First-principles data

We ran LAK on r2SCAN geometries on an O atom (bonded to 2 Ga and 1 Zn; to 1 In, 2 Ga and 1 Zn without the defect; 2.62 Å from the defect) at an O vacancy (charge 0; the missing O was bonded to 2 Ga and 1 Zn; nearest metals Ga at 2.3 Å, Zn at 2.7 Å, Ga at 3.1 Å, Ga at 3.2 Å and Zn at 3.5 Å) in amorphous InGaZnO4 (a-InGaZnO4) (remark: such values missed their lab check; a learned potential made the glass; includes a lasting rearrangement of the glass) and found that its oxygen-17 quadrupolar coupling C_Q is 4.89 MHz.